Formula	Symmetry	System	Functional	Remark	E_form [eV]
SiC	P63/mmc	neutral Si-on-C antisite, 36-atom cell, Si-rich	revPBE	doubtful: it includes the strain energy of another functional's geometry	6.33
ZrHfAl4C5	R3m	neutral Al vacancy (site 2 of 4), 33-atom supercell, referenced to the pure elements	PET-OMat-S (machine-learned potential)	-	5.94
Hf2S3Se	P3m1	neutral S interstitial, 24-atom supercell, referenced to the pure elements	AM05	doubtful: it includes the strain energy of another functional's geometry	1.14
TiNbSi4	F222	neutral Ti-on-Nb antisite, 36-atom cell, from the pure elements	DFT-r2SCAN	-	-0.01
clausthalite (lead selenide)	-	neutral antisite Se on the Pb sublattice, 32-atom host supercell, Pb-rich regime	optB88-vdW	doubtful: it includes the strain energy of another functional's geometry	3.87
TiP-type hafnium phosphide	-	neutral Hf vacancy, 32-atom host supercell, Hf-rich regime	r2SCAN+D3(BJ)-ATM+SOC	doubtful: it includes the strain energy of another functional's geometry	3.40
Sn2Si4C3Ge3	P3m1	neutral C vacancy (site 2 of 3), 36-atom cell, from the pure elements	PET-OMat-S (machine-learned potential)	-	0.24
4H-zinc sulfide	P63mc	neutral S vacancy (site 2 of 2), 32-atom host supercell, S-rich regime	DFT-PBEsol	-	3.74
PbSiGe2	Pmn21	neutral Pb vacancy, 32-atom supercell, referenced to the pure elements	DFT-PBE	-	1.32
W2S3Se	P3m1	neutral W vacancy (next to 6 S), 24-atom supercell, referenced to the pure elements	PBE+D3(BJ)	-	6.39
HgCd3STe2Se	Cm	neutral Hg vacancy, 32-atom supercell, referenced to the pure elements	r2SCAN+D3(BJ)-ATM	doubtful: it includes the strain energy of another functional's geometry	2.31
Zr2TiPtSi4	Pm	neutral Ti-on-Zr antisite (site 2 of 2), 32-atom cell, from the pure elements	PET-OMAD-S (machine-learned potential)	-	0.39
Fe3P (triiron phosphide)	I-4	neutral antisite P on the Fe sublattice (next to 12 Fe and 2 P), 32-atom host supercell, Fe-rich regime	DFT-PBEsol	-	1.84
SnGeSSe	R3m	neutral S vacancy, 28-atom supercell, referenced to the pure elements	DFT (LDA)	doubtful: it includes the strain energy of another functional's geometry	2.45
Al3GaSc4N8	Pm	neutral N vacancy (next to 2 Ga and 4 Sc), 32-atom supercell, referenced to the pure elements	DFT-r2SCAN	doubtful: it includes the strain energy of another functional's geometry	3.96
beta-H2CdO2	-	neutral Cd vacancy, 30-atom supercell, referenced to the pure elements	PBE+D3	doubtful: it includes the strain energy of another functional's geometry	5.71
Ga3P2As	I-4m2	neutral P vacancy, 30-atom supercell, referenced to the pure elements	PET-OMat-S (machine-learned potential)	-	3.17
Pt4MgLi	P-6	neutral antisite Mg on the Li sublattice, 36-atom supercell, referenced to the pure elements	DFT-PBEsol	-	-0.34
Mo2Nb2SSe7	P3m1	neutral antisite Mo on the Se sublattice (site 1 of 7), 36-atom supercell, referenced to the pure elements	optB88-vdW	doubtful: it includes the strain energy of another functional's geometry	4.38
Hf3Zr3N8	Imm2	neutral Zr vacancy (6-fold site), 28-atom supercell, referenced to the pure elements	DFT-r2SCAN	doubtful	11.90
NbMoSe3Te	P3m1	neutral Mo-on-Se antisite (site 2 of 3), under +0.8% of biaxial strain in the (0001) plane (on the ordered crystal's own axes), 24-atom cell, from the pure elements	rev-vdW-DF2	-	3.59
Ga2AlAs2Sb	Imm2	neutral As vacancy (next to 4 Ga), 30-atom cell, from the pure elements	SevenNet-l3i5 (machine-learned potential)	-	2.54
MgGePb2N4	I-4	neutral Pb vacancy (site 1 of 2), 32-atom supercell, referenced to the pure elements	PET-OMat-S (machine-learned potential)	-	1.91
MoWSe4	P-6m2	neutral Mo vacancy, biaxially strained by -1.6% in the (0001) plane, supercell of 24 atoms, pure-element chemical potentials	optB88-vdW	-	4.61
Sb2SeTe2	R3m	neutral antisite Sb on the Te sublattice (3-fold site), 35-atom supercell, referenced to the pure elements	revPBE	doubtful: it includes the strain energy of another functional's geometry	0.33
AlInSc2N4	Cm	neutral Sc vacancy (site 2 of 2), 32-atom supercell, referenced to the pure elements	r2SCAN+rVV10	doubtful: it includes the strain energy of another functional's geometry	10.00
MoSSe	P-6m2	neutral Se vacancy, 24-atom cell, from the pure elements	PBE+D3(BJ)	-	2.86
B2 AlIr	-	neutral antisite Al on the Ir sublattice, 32-atom host supercell, Al-rich regime	LAK	doubtful: it includes the strain energy of another functional's geometry	0.01
GaP (gallium phosphide)	R-3m	neutral P vacancy, +0.75% biaxial (0001) strain, 28-atom supercell, Ga-rich conditions	SCAN	doubtful: it includes the strain energy of another functional's geometry	2.28
MoW2N3	R32	neutral W vacancy, 24-atom cell, from the pure elements	DFT-PBEsol	-	-1.72
Zn2CdMg2O5	Cm	neutral H interstitial defect, 30-atom supercell, referenced to the pure elements	DFT-PBEsol	doubtful: it relaxed to a cell whose proportions differ from the given one's by over 8%	0.08
Ge3N4 (germanium nitride)	I-43d	neutral H interstitial defect, 28-atom host supercell, Ge-rich regime	DFT-PBE	-	1.36